{"compound": "BaSmO(BO3)", "space_group": "P-6m2", "method": "r²SCAN", "hydrostatic piezoelectric charge coefficient [pC/N]": 0.0, "maximum shear piezoelectric coefficient [pC/N]": 26.8, "largest squared coupling factor of the thickness-shear mode [%]": 14.0}
{"compound": "Na2SiS3", "space_group": "Cmc21", "method": "r²SCAN", "hydrostatic piezoelectric charge coefficient [pC/N]": 1.8, "algebraically smallest principal piezoelectric strain constant under a polar-axis field [pC/N]": -3.1, "maximum shear piezoelectric coefficient [pC/N]": 7.6, "largest squared coupling factor of the thickness-shear mode [%]": 2.0}
{"compound": "Na4Al3Ge3O12Cl sodalite", "method": "r²SCAN", "hydrostatic piezoelectric charge coefficient [pC/N]": 0.0, "maximum shear piezoelectric coefficient [pC/N]": 6.7, "largest squared coupling factor of the thickness-shear mode [%]": 3.0}
{"compound": "wurtzite ZnO", "space_group": "P63mc", "method": "r²SCAN", "hydrostatic piezoelectric charge coefficient [pC/N]": 0.1, "algebraically smallest principal piezoelectric strain constant under a polar-axis field [pC/N]": -5.9, "maximum shear piezoelectric coefficient [pC/N]": 16.7, "largest squared coupling factor of the thickness-shear mode [%]": 14.5}
{"compound": "Na4Ba3SrH12", "space_group": "Pm", "method": "r²SCAN", "hydrostatic piezoelectric charge coefficient [pC/N]": 2.8, "maximum shear piezoelectric coefficient [pC/N]": 18.5, "largest squared coupling factor of the thickness-shear mode [%]": 2.2}
{"compound": "demartinite (K2SiF6)", "method": "r²SCAN", "hydrostatic piezoelectric charge coefficient [pC/N]": 1.8, "algebraically smallest principal piezoelectric strain constant under a polar-axis field [pC/N]": -0.7, "maximum shear piezoelectric coefficient [pC/N]": 1.6, "largest squared coupling factor of the thickness-shear mode [%]": 0.1}
{"compound": "RbVB2O6", "space_group": "Cc", "method": "r²SCAN", "hydrostatic piezoelectric charge coefficient [pC/N]": 11.1, "maximum shear piezoelectric coefficient [pC/N]": 22.8, "largest squared coupling factor of the thickness-shear mode [%]": 8.2}
{"compound": "BiGaO3", "space_group": "Pc", "method": "r²SCAN", "hydrostatic piezoelectric charge coefficient [pC/N]": 25.0, "maximum shear piezoelectric coefficient [pC/N]": 107.9, "largest squared coupling factor of the thickness-shear mode [%]": 33.9}
{"compound": "NaBaCoH6", "space_group": "P63mc", "method": "r²SCAN", "hydrostatic piezoelectric charge coefficient [pC/N]": 5.4, "algebraically smallest principal piezoelectric strain constant under a polar-axis field [pC/N]": -6.1, "maximum shear piezoelectric coefficient [pC/N]": 23.4, "largest squared coupling factor of the thickness-shear mode [%]": 9.8}
{"compound": "KCaCoH6", "space_group": "F-43m", "method": "r²SCAN", "hydrostatic piezoelectric charge coefficient [pC/N]": 0.0, "maximum shear piezoelectric coefficient [pC/N]": 31.1, "largest squared coupling factor of the thickness-shear mode [%]": 19.0}
{"compound": "Rb3TbF6", "space_group": "R3", "method": "r²SCAN", "hydrostatic piezoelectric charge coefficient [pC/N]": 20.9, "algebraically smallest principal piezoelectric strain constant under a polar-axis field [pC/N]": -11.6, "maximum shear piezoelectric coefficient [pC/N]": 42.0, "largest squared coupling factor of the thickness-shear mode [%]": 14.3}
{"compound": "K2ReH9", "space_group": "P-62m", "method": "r²SCAN", "hydrostatic piezoelectric charge coefficient [pC/N]": 0.0, "maximum shear piezoelectric coefficient [pC/N]": 16.8, "largest squared coupling factor of the thickness-shear mode [%]": 4.0}
{"compound": "MgPH", "space_group": "C2", "method": "r²SCAN", "hydrostatic piezoelectric charge coefficient [pC/N]": 3.8, "algebraically smallest principal piezoelectric strain constant under a polar-axis field [pC/N]": -0.4, "maximum shear piezoelectric coefficient [pC/N]": 4.4, "largest squared coupling factor of the thickness-shear mode [%]": 1.0}
{"compound": "Nd3AgSiS7", "space_group": "P63", "method": "r²SCAN+rVV10", "hydrostatic piezoelectric charge coefficient [pC/N]": 1.4, "algebraically smallest principal piezoelectric strain constant under a polar-axis field [pC/N]": -4.5, "maximum shear piezoelectric coefficient [pC/N]": 10.6, "largest squared coupling factor of the thickness-shear mode [%]": 2.6}
{"compound": "NaAs3F10", "space_group": "P63", "method": "r²SCAN", "hydrostatic piezoelectric charge coefficient [pC/N]": 13.8, "algebraically smallest principal piezoelectric strain constant under a polar-axis field [pC/N]": 0.3, "maximum shear piezoelectric coefficient [pC/N]": 40.2, "largest squared coupling factor of the thickness-shear mode [%]": 11.4}
{"compound": "SmInO3", "space_group": "P63cm", "method": "r²SCAN", "hydrostatic piezoelectric charge coefficient [pC/N]": 0.0, "algebraically smallest principal piezoelectric strain constant under a polar-axis field [pC/N]": -0.3, "maximum shear piezoelectric coefficient [pC/N]": 0.6, "largest squared coupling factor of the thickness-shear mode [%]": 0.0}
{"compound": "NaCaLaN2", "space_group": "P3m1", "method": "r²SCAN+rVV10", "hydrostatic piezoelectric charge coefficient [pC/N]": 9.7, "algebraically smallest principal piezoelectric strain constant under a polar-axis field [pC/N]": -2.0, "maximum shear piezoelectric coefficient [pC/N]": 106.2, "largest squared coupling factor of the thickness-shear mode [%]": 34.5}
{"compound": "KDyTi2O6", "space_group": "Pmc21", "method": "r²SCAN", "hydrostatic piezoelectric charge coefficient [pC/N]": 19.3, "algebraically smallest principal piezoelectric strain constant under a polar-axis field [pC/N]": -4.8, "maximum shear piezoelectric coefficient [pC/N]": 73.2, "largest squared coupling factor of the thickness-shear mode [%]": 37.6}
{"compound": "CsBe2Cl5", "space_group": "P31m", "method": "r²SCAN+rVV10", "hydrostatic piezoelectric charge coefficient [pC/N]": 10.0, "algebraically smallest principal piezoelectric strain constant under a polar-axis field [pC/N]": -0.2, "maximum shear piezoelectric coefficient [pC/N]": 10.0, "largest squared coupling factor of the thickness-shear mode [%]": 2.4}
{"compound": "cubic ZrOS", "method": "r²SCAN", "hydrostatic piezoelectric charge coefficient [pC/N]": 0.0, "maximum shear piezoelectric coefficient [pC/N]": 9.4, "largest squared coupling factor of the thickness-shear mode [%]": 3.4}
{"compound": "HoCuSnCl6", "space_group": "R3", "method": "r²SCAN", "hydrostatic piezoelectric charge coefficient [pC/N]": 34.1, "maximum shear piezoelectric coefficient [pC/N]": 38.9, "largest squared coupling factor of the thickness-shear mode [%]": 7.7}
{"compound": "Sr(IO3)2", "space_group": "P21", "method": "r²SCAN", "hydrostatic piezoelectric charge coefficient [pC/N]": 11.5, "maximum shear piezoelectric coefficient [pC/N]": 52.0, "largest squared coupling factor of the thickness-shear mode [%]": 33.4}
{"compound": "LiHoCu2Cl6", "space_group": "Pmn21", "method": "r²SCAN", "hydrostatic piezoelectric charge coefficient [pC/N]": 0.7, "algebraically smallest principal piezoelectric strain constant under a polar-axis field [pC/N]": -4.3, "maximum shear piezoelectric coefficient [pC/N]": 18.5, "largest squared coupling factor of the thickness-shear mode [%]": 3.8}
{"compound": "K2NbO3(OH)", "space_group": "Pc", "method": "r²SCAN", "hydrostatic piezoelectric charge coefficient [pC/N]": 26.4, "maximum shear piezoelectric coefficient [pC/N]": 48.9, "largest squared coupling factor of the thickness-shear mode [%]": 24.6}
{"compound": "Sm3NbO7", "space_group": "C2221", "method": "r²SCAN", "hydrostatic piezoelectric charge coefficient [pC/N]": 0.0, "maximum shear piezoelectric coefficient [pC/N]": 8.4, "largest squared coupling factor of the thickness-shear mode [%]": 0.6}
{"compound": "GaPO4", "space_group": "I-4", "method": "r²SCAN+rVV10", "hydrostatic piezoelectric charge coefficient [pC/N]": 0.0, "maximum shear piezoelectric coefficient [pC/N]": 22.5, "largest squared coupling factor of the thickness-shear mode [%]": 9.1}
{"compound": "CaHF", "space_group": "F-43m", "method": "r²SCAN", "hydrostatic piezoelectric charge coefficient [pC/N]": 0.0, "maximum shear piezoelectric coefficient [pC/N]": 3.7, "largest squared coupling factor of the thickness-shear mode [%]": 0.7}
{"compound": "RbNaSiO3", "space_group": "Pna21", "method": "r²SCAN", "hydrostatic piezoelectric charge coefficient [pC/N]": 2.9, "algebraically smallest principal piezoelectric strain constant under a polar-axis field [pC/N]": -2.0, "maximum shear piezoelectric coefficient [pC/N]": 6.2, "largest squared coupling factor of the thickness-shear mode [%]": 2.1}
{"compound": "ABW-type RbAlSiO4", "method": "r²SCAN", "hydrostatic piezoelectric charge coefficient [pC/N]": 1.1, "algebraically smallest principal piezoelectric strain constant under a polar-axis field [pC/N]": -2.8, "maximum shear piezoelectric coefficient [pC/N]": 10.9}
{"compound": "LiSm3SiS7", "space_group": "P63", "method": "r²SCAN+rVV10", "hydrostatic piezoelectric charge coefficient [pC/N]": 1.4, "algebraically smallest principal piezoelectric strain constant under a polar-axis field [pC/N]": -9.7, "maximum shear piezoelectric coefficient [pC/N]": 24.3, "largest squared coupling factor of the thickness-shear mode [%]": 9.7}
{"compound": "rhombohedral KIO3", "space_group": "R3m", "method": "r²SCAN", "hydrostatic piezoelectric charge coefficient [pC/N]": 47.8, "algebraically smallest principal piezoelectric strain constant under a polar-axis field [pC/N]": -7.7, "maximum shear piezoelectric coefficient [pC/N]": 59.7, "largest squared coupling factor of the thickness-shear mode [%]": 36.2}
{"compound": "Na2GeO3", "space_group": "Cmc21", "method": "r²SCAN", "hydrostatic piezoelectric charge coefficient [pC/N]": 5.1, "algebraically smallest principal piezoelectric strain constant under a polar-axis field [pC/N]": -6.4, "maximum shear piezoelectric coefficient [pC/N]": 16.4, "largest squared coupling factor of the thickness-shear mode [%]": 12.6}